Computed values

gas-phase reaction Cd(OMe)2 → Cd(OMe) + OMe by CCSD(T)//PBE0-D3(BJ) (remark: not checked against measurements) -> bond-breaking enthalpy at 298 K 278.7 kJ mol⁻¹
gas-phase reaction ZnH(vinyl) → ZnH + vinyl by ωB97M(2)//PBE0-D3(BJ) (remark: not checked against measurements) -> bond-breaking enthalpy at 298 K 345.6 kJ mol⁻¹
gas-phase reaction Os(CO)4 → Os(CO)3 + CO by ωB97M-V//PBE0-D3(BJ) (remark: this method missed its lab check) -> bond-breaking enthalpy at 298 K 188.5 kJ mol⁻¹, reaction Gibbs free energy at 298 K and 1 bar 140 kJ mol⁻¹, reaction Gibbs free energy at 500 K and 1 bar 105 kJ mol⁻¹, reaction Gibbs free energy at 700 K and 1 bar 72 kJ mol⁻¹
the gas-phase reaction BMe2(vinyl) → BMe2 + vinyl by ωB97M-V//PBE0-D3(BJ) (remark: not checked against measurements) -> bond-breaking enthalpy at 298 K 481.4 kJ mol⁻¹, reaction Gibbs free energy at 298 K and 1 bar 427 kJ mol⁻¹, reaction Gibbs free energy at 500 K and 1 bar 389 kJ mol⁻¹, reaction Gibbs free energy at 700 K and 1 bar 351 kJ mol⁻¹